Simulation summary

When the (010) surface plane of orthorhombic Cs3NbTe4 (space group Pnma, #62) is calculated with r2SCAN+rVV10, the specific surface energy is 0.22 J/m².
When tetragonal Bi2Sb (space group I4/mmm, #139) (start: r²SCAN) is calculated with G0W0 from r2SCAN, the inelastic lifetime τ of 2 eV electrons in the G0W0 approximation is 13.5 fs, the electron IMFP at 2 eV (G0W0) is 18.2 nm, the G0W0 hole lifetime at 2 eV is 11.2 fs, the inelastic scattering length of holes at 2 eV in the G0W0 approximation is 11.0 nm and the electron IMFP at 5 eV (G0W0) is 2.2 nm.
When tetragonal TiV4C (space group P4/nmm, #129) is calculated with r2SCAN meta-GGA, the atomic volume is 12.7 Å3/atom.
When trigonal Cs12BaSn5I12 (space group P3m1, #156) is calculated with r2SCAN meta-GGA, the net magnetization is 0.00 Bohr magnetons per atom.
When trigonal LiLuPt3Be13 (space group P3m1, #156) is calculated with r2SCAN meta-GGA, the atomic volume is 10.0 Å3/atom.
When orthorhombic Cs3VTe3S (space group Pnma, #62) (temperature: 300) is calculated with Boltzmann equation in r2SCAN+rVV10, the average lattice thermal conductivity at room temperature from the Boltzmann transport equation with r2SCAN is 0.20 W m-1 K-1, the smallest eigenvalue of the κ_L tensor at room temperature (r2SCAN-BTE) is 0.19 W m-1 K-1, the lattice thermal conductivity anisotropy ratio κ_max/κ_min at room temperature (BTE, r2SCAN) is 1.11, the mean fractional phonon linewidth ⟨Γ/ω⟩ at room temperature from vdW-corrected r²SCAN is 7.2 % and the wave-like tunneling fraction of the lattice thermal conductivity at room temperature from r2SCAN with van der Waals corrections is 55 %.
We ran phonons alone in r2SCAN, at 300 K on hexagonal Y3InN2 (space group P6_3/mmc, #194) (spin-orbit: if heavy) and found that its phonon contribution to the electrical resistivity at room temperature at the r2SCAN level, with any spin-orbit coupling (SOC) correction included is 33.24 micro-ohm cm and its electronic mean free path ℓ at room temperature from r²SCAN, with any spin–orbit coupling correction included is 6.6 nm.
When rhombohedral ScSiS3 (space group R-3, #148) is calculated with r2SCAN+rVV10, the mass per unit volume is 2.66 g cm⁻³, the signed distance to the hull of all other phases (positive above) is 41 meV per atom and the cohesive energy of the solid is 5.05 eV per atom.